Relaxed structures from a DFT study of Tl on Si's site at the 30° Shockley partial in Si (Fd-3m)

They can include metastable forms and reference structures, such as a clean host or a free molecule. Learned potentials proposed many of the starting structures, and made any amorphous part.

The defect in the dipole's cell (Si575Tl, net moment 1 μB), relaxed in r2SCAN:
576
Lattice="20.5541 -18.8822 0.9265 19.5229 18.8822 -0.7957 0 0 15.3992" pbc="T T T"
Si 11.992 9.023 -0.315
Si 27.567 9.824 -0.266
Si 16.499 5.887 -0.151
Si 25.381 6.673 -0.18
Si 25.361 9.021 -0.186
Si 14.231 9.807 -0.198
Si 14.26 12.175 -0.173
Si 21.018 2.74 -0.052
Si 16.55 3.531 -0.087
Si 23.226 3.53 -0.079
Si 23.172 5.883 -0.129
Si 18.725 6.666 -0.124
Si 18.706 9.023 -0.137
Si 20.929 9.805 -0.134
Si 20.938 12.162 -0.103
Si 23.158 12.948 -0.131
Si 16.501 12.954 -0.109
Si 23.195 15.304 -0.064
Si 16.564 15.314 -0.033
Si 18.806 16.106 -0.012
Si 12.379 -0.412 0.139
Si 14.551 0.387 0.065
Si 21.118 0.386 0.054
Si 25.756 -2.744 0.236
Tl 30.378 -3.405 0.324
Si 12.421 -2.779 0.264
Si 28.07 -6.713 0.401
Si 10.287 -6.035 0.435
Si 10.283 -3.727 0.435
Si 30.305 -5.989 0.538
Si 8.047 -6.726 0.555
Si 5.878 -2.775 0.671
Si 5.952 -0.394 0.849
Si 32.782 -2.64 0.903
Si 3.788 0.407 0.943
Si 39.554 -0.409 1.072
Si 37.364 0.4 1.126
Si 4.063 2.761 1.164
Si 6.331 3.525 1.244
Si 32.893 -0.327 1.312
Si 6.374 5.888 1.32
Si 33.123 3.612 1.436
Si 33.136 5.95 1.48
Si 8.624 6.639 1.521
Si 30.915 2.871 1.65
Si 28.702 6.718 1.606
Si 28.688 9.056 1.63
Si 10.885 9.805 1.603
Si 9.185 -0.626 1.716
Si 10.949 2.692 1.68
Si 13.136 5.875 1.682
Si 26.505 5.9 1.732
Si 15.357 9.028 1.74
Si 24.252 9.799 1.749
Si 24.351 2.745 1.844
Si 13.173 3.513 1.761
Si 26.548 3.547 1.779
Si 19.842 5.88 1.809
Si 15.367 6.666 1.759
Si 22.059 6.663 1.797
Si 22.037 9.016 1.787
Si 17.589 9.808 1.786
Si 24.253 12.148 1.775
Si 17.607 12.168 1.818
Si 19.837 12.952 1.832
Si 28.846 -0.358 1.931
Si 24.477 0.391 1.928
Si 17.679 2.743 1.86
Si 19.896 3.526 1.863
Si 19.891 15.309 1.906
Si 22.115 16.106 1.885
Si 15.596 -0.401 2.039
Si 22.272 -0.401 1.97
Si 11.245 0.366 2.036
Si 17.801 0.391 2
Si 17.965 -16.112 2.098
Si 20.19 -15.319 2.08
Si 20.174 -3.535 2.107
Si 15.723 -2.754 2.125
Si 22.39 -2.753 2.11
Si 20.24 -12.961 2.152
Si 15.824 -12.154 2.205
Si 22.469 -12.18 2.168
Si 15.822 -9.806 2.229
Si 22.484 -9.82 2.197
Si 18.038 -9.025 2.192
Si 24.716 -9.045 2.243
Si 18.015 -6.672 2.178
Si 24.708 -6.68 2.22
Si 13.57 -5.905 2.242
Si 20.232 -5.89 2.167
Si 13.526 -3.552 2.19
Si 26.885 -3.534 2.215
Si 11.387 -9.063 2.348
Si 26.942 -5.901 2.297
Si 9.168 -2.885 2.327
Si 30.916 0.609 2.264
Si 29.199 -9.863 2.404
Si 11.374 -6.726 2.37
Si 31.458 -6.709 2.482
Si 6.941 -5.957 2.499
Si 6.96 -3.619 2.546
Si 29.044 -2.644 2.453
Si 33.701 -5.912 2.671
Si 7.256 0.363 2.698
Si 33.813 -3.547 2.782
Si 36.059 -2.775 2.855
Si 2.718 -0.407 2.861
Si 0.529 0.399 2.916
Si 36.308 -0.415 3.054
Si 34.159 0.425 3.16
Si 7.477 2.702 3.152
Si 34.214 2.794 3.322
Si 32.03 6.72 3.424
Si 9.747 3.428 3.538
Si 29.796 3.718 3.538
Si 9.753 5.818 3.48
Si 29.79 6.027 3.541
Si 12 9.005 3.548
Si 11.992 6.631 3.588
Si 27.581 9.81 3.583
Si 14.317 2.734 3.727
Si 27.652 2.785 3.708
Si 16.493 5.883 3.7
Si 23.182 5.882 3.718
Si 18.719 6.665 3.726
Si 25.392 6.675 3.666
Si 18.705 9.022 3.712
Si 25.367 9.025 3.662
Si 14.233 9.808 3.658
Si 20.929 9.807 3.715
Si 14.254 12.178 3.682
Si 20.944 12.164 3.745
Si 16.499 12.95 3.749
Si 23.166 12.951 3.716
Si 27.701 0.418 3.833
Si 21.026 2.742 3.796
Si 16.542 3.525 3.765
Si 23.234 3.528 3.768
Si 16.581 15.309 3.845
Si 23.216 15.308 3.781
Si 18.955 -0.396 3.915
Si 25.533 -0.401 3.895
Si 14.437 0.384 3.946
Si 21.159 0.389 3.891
Si 18.811 16.105 3.856
Si 21.276 -16.115 3.998
Si 16.896 -15.3 4.05
Si 23.518 -15.323 4.023
Si 16.846 -3.54 4.049
Si 19.053 -2.749 4.022
Si 12.225 -0.43 4.045
Si 23.575 -12.963 4.096
Si 16.923 -12.947 4.113
Si 19.141 -12.167 4.086
Si 19.146 -9.812 4.114
Si 21.368 -9.032 4.118
Si 21.348 -6.677 4.102
Si 16.902 -5.892 4.104
Si 23.573 -5.9 4.129
Si 23.507 -3.544 4.063
Si 12.413 -2.775 4.121
Si 25.723 -2.751 4.104
Si 25.817 -12.19 4.161
Si 12.509 -9.831 4.244
Si 25.843 -9.822 4.182
Si 14.713 -9.027 4.164
Si 14.692 -6.679 4.155
Si 28.084 -9.045 4.3
Si 28.093 -6.664 4.25
Si 10.244 -5.915 4.292
Si 10.223 -3.554 4.298
Si 30.36 -3.456 4.301
Si 8.045 -6.726 4.406
Si 30.333 -5.849 4.351
Si 5.919 -2.793 4.513
Si 6.132 -0.432 4.637
Si 32.647 -2.724 4.668
Si 3.925 0.39 4.747
Si 30.944 0.614 4.716
Si 32.999 -0.392 5.034
Si 39.503 -0.407 4.966
Si 37.313 0.4 5.034
Si 4.084 2.755 5.003
Si 6.346 3.518 5.077
Si 6.385 5.887 5.16
Si 33.135 3.625 5.262
Si 33.14 5.959 5.329
Si 30.936 2.867 5.37
Si 8.631 6.643 5.364
Si 10.876 9.838 5.433
Si 10.922 2.677 5.546
Si 13.13 5.858 5.541
Si 28.698 6.723 5.503
Si 28.687 9.06 5.503
Si 13.16 3.493 5.619
Si 26.539 3.554 5.634
Si 26.499 5.906 5.59
Si 15.361 6.657 5.612
Si 22.06 6.664 5.642
Si 15.357 9.021 5.591
Si 22.036 9.016 5.634
Si 17.59 9.801 5.637
Si 24.25 9.8 5.596
Si 24.248 12.147 5.629
Si 28.992 -0.357 5.679
Si 17.683 2.745 5.705
Si 24.345 2.745 5.701
Si 19.898 3.528 5.709
Si 19.843 5.882 5.655
Si 17.612 12.161 5.667
Si 19.842 12.949 5.681
Si 22.132 16.106 5.73
Si 15.63 -0.402 5.842
Si 22.249 -0.401 5.846
Si 17.825 0.393 5.818
Si 24.447 0.39 5.82
Si 19.908 15.307 5.757
Si 20.187 -15.316 5.939
Si 17.96 -16.112 5.961
Si 20.238 -12.959 6.005
Si 22.467 -12.173 6.021
Si 22.487 -9.814 6.047
Si 18.038 -9.024 6.044
Si 18.012 -6.672 6.032
Si 20.228 -5.891 6.02
Si 13.53 -3.556 6.038
Si 20.166 -3.537 5.962
Si 15.726 -2.755 5.965
Si 22.38 -2.754 5.969
Si 11.089 0.346 5.987
Si 15.828 -12.15 6.052
Si 15.823 -9.803 6.081
Si 24.721 -9.034 6.094
Si 24.714 -6.671 6.068
Si 13.575 -5.908 6.084
Si 26.95 -5.882 6.145
Si 26.92 -3.513 6.05
Si 29.158 -2.689 6.138
Si 11.387 -9.066 6.173
Si 11.378 -6.73 6.171
Si 29.202 -9.855 6.252
Si 31.447 -6.659 6.322
Si 9.143 -2.874 6.304
Si 6.935 -5.96 6.354
Si 6.944 -3.623 6.424
Si 33.692 -5.897 6.526
Si 33.735 -3.527 6.616
Si 36.001 -2.764 6.686
Si 2.783 -0.406 6.661
Si 0.591 0.399 6.729
Si 7.091 0.393 6.651
Si 36.159 -0.399 6.94
Si 9.141 -0.623 6.961
Si 7.448 2.723 7.022
Si 33.951 0.424 7.052
Si 34.161 2.787 7.17
Si 9.745 5.828 7.332
Si 32.029 6.722 7.274
Si 9.732 3.44 7.393
Si 29.852 3.549 7.374
Si 29.831 5.91 7.384
Si 11.984 6.647 7.431
Si 11.992 9.029 7.386
Si 27.566 9.826 7.433
Si 27.661 2.77 7.546
Si 25.378 6.68 7.515
Si 25.36 9.027 7.511
Si 14.231 9.811 7.502
Si 14.256 12.179 7.528
Si 27.851 0.423 7.618
Si 14.333 2.729 7.574
Si 21.015 2.742 7.645
Si 16.551 3.53 7.613
Si 23.223 3.531 7.617
Si 16.5 5.887 7.55
Si 23.171 5.884 7.568
Si 18.726 6.665 7.576
Si 18.708 9.021 7.565
Si 20.931 9.804 7.566
Si 20.94 12.16 7.598
Si 23.159 12.947 7.57
Si 16.499 12.953 7.591
Si 23.202 15.303 7.638
Si 25.638 -0.395 7.718
Si 21.114 0.388 7.749
Si 16.56 15.313 7.668
Si 18.804 16.106 7.689
Si 21.293 -16.114 7.843
Si 12.379 -0.413 7.839
Si 18.911 -0.398 7.774
Si 14.552 0.384 7.765
Si 16.864 -15.315 7.903
Si 23.532 -15.323 7.864
Si 23.582 -12.964 7.94
Si 19.132 -12.172 7.938
Si 16.832 -3.538 7.9
Si 23.528 -3.536 7.903
Si 19.036 -2.75 7.872
Si 25.755 -2.746 7.938
Si 16.91 -12.957 7.965
Si 25.824 -12.194 8.006
Si 19.145 -9.815 7.964
Si 25.845 -9.824 8.03
Si 14.706 -9.031 8.015
Si 21.369 -9.032 7.968
Si 14.68 -6.682 8.008
Si 21.353 -6.675 7.95
Si 16.891 -5.891 7.955
Si 23.58 -5.894 7.977
Si 12.421 -2.78 7.964
Si 12.492 -9.815 8.095
Si 28.084 -9.042 8.148
Si 28.089 -6.66 8.101
Si 10.287 -6.034 8.134
Si 10.283 -3.727 8.135
Si 30.333 -3.444 8.132
Si 30.324 -5.836 8.209
Si 8.048 -6.726 8.254
Si 5.883 -2.774 8.372
Si 32.601 -2.715 8.541
Si 5.954 -0.394 8.549
Si 3.791 0.409 8.643
Si 39.553 -0.408 8.772
Si 37.361 0.398 8.828
Si 4.066 2.764 8.864
Si 6.333 3.529 8.943
Si 32.824 -0.373 8.988
Si 6.377 5.894 9.019
Si 33.117 3.612 9.135
Si 33.134 5.951 9.18
Si 8.626 6.646 9.218
Si 30.907 2.88 9.345
Si 28.699 6.722 9.304
Si 28.687 9.059 9.329
Si 10.875 9.84 9.284
Si 9.186 -0.626 9.416
Si 10.95 2.691 9.379
Si 13.138 5.872 9.377
Si 26.5 5.911 9.425
Si 15.356 9.031 9.441
Si 24.253 9.799 9.449
Si 24.346 2.748 9.54
Si 13.175 3.51 9.459
Si 26.538 3.563 9.465
Si 19.843 5.88 9.509
Si 15.366 6.668 9.459
Si 22.06 6.662 9.497
Si 22.038 9.015 9.487
Si 17.589 9.808 9.485
Si 24.254 12.147 9.476
Si 17.605 12.168 9.518
Si 19.836 12.951 9.532
Si 28.83 -0.37 9.626
Si 24.468 0.393 9.62
Si 17.68 2.743 9.56
Si 19.897 3.525 9.563
Si 19.895 15.308 9.601
Si 22.119 16.106 9.583
Si 15.597 -0.402 9.739
Si 22.264 -0.399 9.663
Si 11.246 0.366 9.735
Si 17.801 0.391 9.699
Si 17.965 -16.115 9.799
Si 20.191 -15.319 9.78
Si 20.163 -3.536 9.801
Si 15.723 -2.755 9.826
Si 22.375 -2.753 9.798
Si 20.24 -12.962 9.851
Si 15.822 -12.155 9.905
Si 22.469 -12.179 9.867
Si 15.821 -9.806 9.929
Si 22.486 -9.819 9.896
Si 18.036 -9.026 9.891
Si 24.718 -9.041 9.943
Si 18.013 -6.673 9.877
Si 24.707 -6.678 9.919
Si 13.569 -5.904 9.942
Si 20.23 -5.891 9.866
Si 13.525 -3.552 9.891
Si 26.897 -3.526 9.904
Si 11.386 -9.061 10.048
Si 26.938 -5.89 9.997
Si 9.171 -2.885 10.028
Si 29.123 -2.701 9.97
Si 30.891 0.621 9.955
Si 29.2 -9.853 10.103
Si 11.374 -6.724 10.07
Si 31.446 -6.656 10.176
Si 6.942 -5.958 10.2
Si 6.963 -3.619 10.247
Si 33.696 -5.902 10.373
Si 7.258 0.363 10.398
Si 33.739 -3.537 10.457
Si 36.013 -2.773 10.526
Si 2.719 -0.408 10.56
Si 0.529 0.399 10.614
Si 36.288 -0.417 10.746
Si 34.121 0.383 10.843
Si 7.477 2.703 10.851
Si 34.198 2.766 11.011
Si 32.027 6.723 11.122
Si 9.747 3.429 11.235
Si 29.791 3.723 11.236
Si 9.752 5.82 11.176
Si 29.788 6.03 11.24
Si 11.997 9.012 11.227
Si 11.99 6.635 11.274
Si 27.582 9.81 11.284
Si 14.318 2.734 11.427
Si 27.639 2.802 11.386
Si 16.494 5.883 11.4
Si 23.182 5.882 11.418
Si 18.72 6.664 11.426
Si 25.392 6.675 11.367
Si 18.705 9.022 11.412
Si 25.368 9.025 11.363
Si 14.228 9.815 11.355
Si 20.929 9.806 11.415
Si 14.245 12.187 11.389
Si 20.944 12.163 11.444
Si 23.167 12.95 11.416
Si 16.492 12.954 11.447
Si 27.666 0.448 11.49
Si 21.027 2.741 11.496
Si 16.543 3.525 11.465
Si 23.234 3.528 11.467
Si 16.566 15.313 11.515
Si 23.216 15.307 11.481
Si 18.801 16.106 11.538
Si 18.955 -0.396 11.614
Si 25.51 -0.394 11.591
Si 14.439 0.384 11.647
Si 21.159 0.389 11.591
Si 21.277 -16.115 11.697
Si 16.882 -15.313 11.746
Si 23.518 -15.322 11.722
Si 16.847 -3.539 11.75
Si 23.492 -3.543 11.74
Si 19.054 -2.75 11.722
Si 12.226 -0.429 11.746
Si 16.916 -12.957 11.811
Si 23.575 -12.963 11.795
Si 19.136 -12.172 11.785
Si 19.143 -9.816 11.813
Si 21.366 -9.035 11.816
Si 21.347 -6.679 11.8
Si 16.902 -5.891 11.804
Si 23.571 -5.9 11.827
Si 12.414 -2.775 11.822
Si 25.698 -2.748 11.769
Si 25.817 -12.189 11.861
Si 12.508 -9.829 11.943
Si 25.842 -9.822 11.882
Si 14.713 -9.026 11.864
Si 14.692 -6.678 11.855
Si 28.089 -6.662 11.949
Si 30.328 -3.441 11.95
Si 28.082 -9.043 12
Si 10.244 -5.914 11.992
Si 10.225 -3.554 12
Si 8.045 -6.726 12.107
Si 30.323 -5.834 12.065
Si 5.919 -2.794 12.213
Si 6.132 -0.432 12.336
Si 32.616 -2.73 12.381
Si 3.925 0.389 12.446
Si 30.928 0.619 12.407
Si 32.975 -0.399 12.742
Si 39.497 -0.408 12.658
Si 37.305 0.398 12.725
Si 4.082 2.753 12.702
Si 6.345 3.515 12.776
Si 6.383 5.883 12.859
Si 33.132 3.622 12.952
Si 33.139 5.957 13.023
Si 30.932 2.869 13.067
Si 8.629 6.64 13.062
Si 10.881 9.82 13.12
Si 10.921 2.678 13.244
Si 13.127 5.864 13.234
Si 28.698 6.722 13.205
Si 28.688 9.058 13.204
Si 28.936 -0.304 13.322
Si 13.158 3.497 13.315
Si 26.541 3.55 13.331
Si 26.5 5.902 13.291
Si 15.36 6.659 13.309
Si 22.061 6.663 13.343
Si 15.354 9.022 13.288
Si 22.036 9.015 13.335
Si 17.588 9.804 13.335
Si 24.251 9.797 13.298
Si 24.249 12.145 13.329
Si 17.684 2.744 13.406
Si 24.345 2.747 13.402
Si 19.9 3.527 13.41
Si 19.844 5.881 13.356
Si 17.61 12.164 13.364
Si 19.84 12.95 13.378
Si 19.898 15.308 13.447
Si 22.125 16.106 13.425
Si 15.632 -0.401 13.543
Si 22.246 -0.402 13.547
Si 17.827 0.392 13.52
Si 24.442 0.393 13.52
Si 20.184 -15.318 13.636
Si 17.956 -16.114 13.655
Si 20.235 -12.961 13.703
Si 15.827 -12.152 13.75
Si 22.464 -12.176 13.72
Si 22.483 -9.816 13.745
Si 18.038 -9.024 13.743
Si 18.013 -6.672 13.732
Si 20.23 -5.891 13.72
Si 13.533 -3.556 13.739
Si 20.172 -3.536 13.661
Si 26.858 -3.512 13.71
Si 15.729 -2.755 13.667
Si 22.387 -2.755 13.663
Si 29.023 -2.61 13.675
Si 11.088 0.347 13.686
Si 15.823 -9.804 13.779
Si 24.716 -9.039 13.794
Si 24.714 -6.674 13.768
Si 13.575 -5.908 13.784
Si 26.948 -5.883 13.844
Si 11.387 -9.066 13.873
Si 11.378 -6.73 13.871
Si 29.2 -9.86 13.951
Si 31.444 -6.686 14.022
Si 9.142 -2.874 14.005
Si 6.935 -5.96 14.054
Si 6.943 -3.623 14.125
Si 33.682 -5.89 14.239
Si 33.758 -3.516 14.32
Si 36.02 -2.763 14.37
Si 2.779 -0.407 14.358
Si 0.586 0.395 14.424
Si 7.09 0.392 14.351
Si 36.162 -0.398 14.636
Si 9.141 -0.622 14.66
Si 33.959 0.44 14.742
Si 7.447 2.722 14.721
Si 34.165 2.798 14.861
Si 9.745 5.827 15.031
Si 32.031 6.719 14.972
Si 9.731 3.439 15.092
Si 29.855 3.543 15.077
Si 29.833 5.905 15.085
Si 11.984 6.644 15.13
Si 27.662 2.766 15.249
Si 27.846 0.418 15.315
Si 14.331 2.734 15.273
Si 25.634 -0.394 15.419
Si 21.287 -16.12 15.54
Si 18.913 -0.398 15.476
Si 16.867 -15.31 15.599
Si 23.525 -15.332 15.562
Si 23.573 -12.975 15.639
Si 19.133 -12.171 15.637
Si 21.355 -6.674 15.65
Si 16.838 -3.537 15.601
Si 23.53 -3.536 15.607
Si 19.045 -2.751 15.574
Si 16.912 -12.954 15.663
Si 25.812 -12.213 15.705
Si 25.827 -9.851 15.728
Si 19.146 -9.814 15.664
Si 14.707 -9.032 15.714
Si 21.37 -9.032 15.668
Si 14.682 -6.682 15.707
Si 16.892 -5.891 15.655
Si 23.582 -5.894 15.677
Si 12.493 -9.817 15.794
Si 28.057 -9.079 15.848
